First-principles data

Crystal, Symmetry, System, Functional, net magnetization [μB/atom], expt.
B2Li2Mn2O7, No. 11, -, DFT-r2SCAN, 0.61, -
VSi3, Pm-3n, -, DFT-r2SCAN, 0.35, -
Co2PdPt, No. 65, -, DFT-PBE, 1.13, -
Fe4Ni3Pt, No. 65, -, DFT-PBEsol, 1.62, -
manganese mononitride, No. 119, -, WC, 0.00, -
Hf2N4TiV, No. 10, "(001) biaxial strain, ε = -2.4%", DFT-PBE, 0.00, -
Gd3Ru8B2C4, Fmmm, -, PBE+U, 1.25, -
Ba6CoO12Ru2, No. 8, -, PBE+U, 0.14, -
γ′-tetrairon mononitride, No. 221, AFM stacking of FM (111) layers, DFT-PBEsol, 0.00, "Fe4N (γ', Pm-3m): saturation moment per atom 1.8 μB (0 K)"
chromium phosphorus tetrasulfide, -, "sheet, in-plane ε_xx = ε_yy = -1%", DFT-PBEsol, 0.50, -
CrHfN3Zr, No. 156, -, DFT-r2SCAN, 0.00, -
spinel MgNi2O4, -, "spin-polarized, FM", DFT-PBEsol, 0.29, -
AuCl6LiMo, No. 146, -, DFT (LDA), 0.22, -
Al8Fe4Lu, No. 139, -, DFT-PBE, 0.40, -
CsRbMnH6, F-43m, on the lattice of CsKMnH6, DFT-PBEsol, 0.33, -
AsCrLuS, No. 129, -, DFT-PBE, 0.00, -
ferrous sulfide, No. 216, -, LDA (VWN), 0.00, -
Co2FePd5, No. 6, -, DFT-PBE, 1.03, -
AsCd2O6V, No. 36, -, DFT-r2SCAN, 0.00, -
Cr8Fe3Ge3Si2, No. 221, -, DFT-PBE, 0.20, -
distrontium rhodate, No. 139, at 9 GPa, DFT (LDA), 0.00, -
Mn6CdGaC2, P4/mmm, -, DFT-r2SCAN, 1.78, -
FeI2P2Ta, No. 187, -, vdW-DF-cx, 0.21, -
ZnNi2O4, Imma, on the lattice of ZnV2O4, DFT-PBE, 0.00, -